Simulation summary

r²SCAN run on cesium bismuth niobium oxide CsBiNb2O7 (space group Pmc2_1), neutral Cs vacancy, 44 atoms/cell finished: average outward displacement of the defect's nearest neighbors = 0.129 Å, displacement d_max of the most displaced host atom = 0.196 Å
HSE06 run on Ga3AlN3As (space group Pm), neutral N vacancy (site 4 of 6), 32-atom cell finished: DOS within ~0.4 eV of E_F = 0.073 states/eV per atom
r²SCAN run on lead cadmium zinc selenide PbCd2ZnSe4 (space group Cm), (010) slab, slab thickness = 4.2 Å finished: surface energy γ = 0.21 J m-2
HSE06 run on PbCdSeTe (space group P1), neutral Te self-interstitial, 36 atoms/cell finished: theoretical largest gap near E_F = 0.854 eV, theoretical occupied-unoccupied gap = 0.854 eV
r²SCAN+SOC run on lanthanum platinum antimonide LaPt3Sb (space group I4mm), neutral Sb self-interstitial, 25 atoms/cell finished: DOS within ~0.4 eV of E_F = 0.449 states/eV per atom
HSE06 run on B2NP (space group R3m), (11-20) slab, slab thickness = 7.3 Å (remark: doubtful: it includes the strain energy of another functional's geometry) finished: surface energy γ = 0.38 J m-2
MACE-MPA-0 (machine-learned potential) run on braggite PdPt3S4, neutral S vacancy, 32-atom host supercell, chemical potentials taken from the elemental phases finished: ΔE_f = 2.93 eV
r²SCAN run on intermetallic MgLaCu2Ga2 (space group P-3m1), (10-10) slab, slab thickness = 11.0 Å finished: avg. NN distance r_NN = 2.594 Å, slab thickness between the outermost nuclei = 9.686 Å, minimum distance between any two atoms = 2.369 Å